DFT results

Compound  Symmetry  System  Method  Lowest zone-center optical phonon frequency (negative if imaginary) [cm⁻¹]
rocksalt LaSb  -  ε$_{biax}$ = -2% in the (001) plane  DFT-PBE  109.3
LuInGa2O6  R3  -  MACE-MPA-0 (machine-learned potential)  125.3
LuScO$_3$  P2/m  -  SevenNet-0 (machine-learned potential)  75.23
CrI3  -  sheet  DFT (r2SCAN)  49.75